Calculated properties

formula, symmetry, case, theory, electron-phonon resistivity at 300 K [μΩ·cm]
CaZnSi, No. 129, -, PBEsol, 48
Mg₃TiRh₄, No. 123, -, PBEsol, 7
La₂Ag₃NiAl₂, No. 156, keeping the La₂Pd₃NiAl₂ lattice, PBEsol, 45
NiCuGaAl, F-43m, -, PBEsol, 8
Cu₂GaZn₃, No. 115, -, r²SCAN, 7
MgV₂Ga₄, No. 139, -, PBEsol, 28
ordered Hf₀.₅Zr₀.₅Pd, No. 47, keeping the HfZrAu₂ lattice, PBEsol, 27
HfZr2NbN4, P3m1, -, PBEsol, 31